{"formula": "Si: silicon with 1 B and 2 Sb added, and 2 Si removed, structure 15f95d", "xc": "PBEsol", "E_rel (start = 0) [eV]": -0.48}